Simulation summary

r2SCAN+rVV10 run on Cd3ThP2Se2 (space group R3m), elements: metals finished: minimum anti-site pair energy = 1.29 eV
DFT-r2SCAN run on YCoGe (space group P4/nmm), elements: metals (remark: another defect is cheaper) finished: minimum anti-site pair energy = 2.54 eV
DFT-r2SCAN run on LiZnN (space group Pnma), elements: metals finished: minimum anti-site pair energy = 0.32 eV
DFT-r2SCAN run on Ba2GeN2 (space group P42/mbc), elements: metals finished: minimum anti-site pair energy = 3.13 eV
DFT-r2SCAN run on Pt17Co12 (space group I-43m) finished: minimum anti-site pair energy = 0.15 eV
DFT-HSE06 run on Ti2ThCu2O7 (space group C2/m), elements: metals finished: minimum anti-site pair energy = 2.94 eV
DFT-r2SCAN run on full-Heusler TiMn2Si, elements: metals finished: minimum anti-site pair energy = 1.26 eV
r2SCAN+rVV10 run on Ba2Ag2ThTe5 (space group C2/m), elements: metals finished: minimum anti-site pair energy = 1.04 eV
r2SCAN+rVV10 run on ordered WTe0.5Se1.5 (space group P-3m1), elements: metals finished: minimum anti-site pair energy = 7.55 eV
r2SCAN+rVV10 run on Tb4As2Se3 (space group Cm), elements: metals (remark: another defect is cheaper) finished: minimum anti-site pair energy = 4.27 eV
DFT-r2SCAN run on Mn2As (space group P-43m), elements: metals (remark: another defect is cheaper) finished: minimum anti-site pair energy = 3.07 eV
DFT-r2SCAN run on HfFe (space group Pm-3m), elements: metals finished: minimum anti-site pair energy = 3.16 eV
DFT-r2SCAN run on C15 Ni2Ca, elements: metals finished: minimum anti-site pair energy = 2.78 eV
DFT-r2SCAN run on GaPt (space group P213), elements: metals finished: minimum anti-site pair energy = 2.32 eV
DFT-r2SCAN run on RhLaSe3 (space group Pnma) finished: minimum anti-site pair energy = 3.43 eV
DFT-r2SCAN run on AgThPO (space group R-3m), elements: metals finished: minimum anti-site pair energy = 3.78 eV